DFT results

Compound, Symmetry, System, Method, Remark, Result
Al3 Ga1 La1, I4mm, "(100) surface plane, 4.3 Å thick film", DFT-PBEsol, doubtful, DOS within ~0.2 eV of E_F 0.676 states/eV per atom
L12 titanium trialuminide, -, "(111) surface plane, 11.4 Å thick film", DFT-r2SCAN, -, DOS within ~0.2 eV of E_F 0.343 states/eV per atom
Au3 La3 Mg2 Sn1, Amm2, "(010) surface plane, 19.6 Å thick film", DFT-HSE06, -, DOS within ~0.2 eV of E_F 0.581 states/eV per atom
Pt4Zn3Ga, I4/mmm, "(100) surface, 10.0 Å film", DFT-HSE06, -, DOS within ~0.2 eV of E_F 0.299 states/eV per atom
MgRuNiGa, F-43m, "(110) surface, 8.4 Å film", DFT-HSE06, doubtful, DOS within ~0.2 eV of E_F 0.436 states/eV per atom
In1 Ir2 U2, P4/mbm, "(100) surface plane, 3.8 Å thick film", TM, -, DOS within ~0.2 eV of E_F 1.535 states/eV per atom; spin polarization ratio near the Fermi energy 47.89 %; largest on-site spin moment 2.162 μ_B
P1 Pt1 Tb1, P-6m2, "(11-20) surface plane, 4.1 Å thick film", DFT-PBEsol, -, DOS within ~0.2 eV of E_F 2.522 states/eV per atom; spin polarization ratio near the Fermi energy -83.24 %; largest on-site spin moment 5.772 μ_B
Cr1 Mn2 Si1, Fm-3m, "(110) surface plane, 5.9 Å thick film", DFT-PBEsol, doubtful, DOS within ~0.2 eV of E_F 0.848 states/eV per atom; spin polarization ratio near the Fermi energy -27.51 %; largest on-site spin moment 1.728 μ_B
Mg2Zr2Zn, -, "(001) film, about 10 Å thick (on the ordered crystal's own axes)", HISS+SOC, -, DOS within ~0.2 eV of E_F 0.546 states/eV per atom
L21 HfPd2Al, -, "(110) surface plane, 4.5 Å thick film", DFT-r2SCAN, -, DOS within ~0.2 eV of E_F 0.871 states/eV per atom
Ni1 Ru3 Y4, I4/mmm, "(100) surface plane, 11.9 Å thick film", DFT-r2SCAN, -, DOS within ~0.2 eV of E_F 0.696 states/eV per atom
Al2 Ir1 V1, Fm-3m, "(110) surface plane, 4.3 Å thick film", DFT-PBEsol, -, DOS within ~0.2 eV of E_F 1.058 states/eV per atom; spin polarization ratio near the Fermi energy 14.25 %; largest on-site spin moment 1.314 μ_B; E_MAE (easy axis > 0) 0.182 meV per atom; magnetocrystalline anisotropy energy per unit film area (positive for an easy axis) 0.901 mJ/m²; orbital magnetic moment μ_L of the most magnetic species 0.021 μ_B